Q: What does LAK + Boltzmann transport with a constant mean free path give for HfCo2Si2 in I4/mmm (r2SCAN structure) (remark: the same calculation in r2SCAN missed its lab check)?
A: The apparent carrier density from the size of the mean Hall coefficient at 295 K is 29.9 ×10²² cm⁻³ and the Hall mobility at 295 K per nm of mean free path is 0.157 cm²/(V s).

Task: estimate the LAK + Boltzmann transport with a constant mean free path result for Y₃SnC in Pm3̄m (r2SCAN-optimized geometry) (remark: the same calculation in r2SCAN missed its lab check).
Answer: apparent carrier density from the size of the mean Hall coefficient at 295 K 1.06 ×10²² cm⁻³ and Hall mobility at 295 K per nm of mean free path 2.58 cm²/(V s)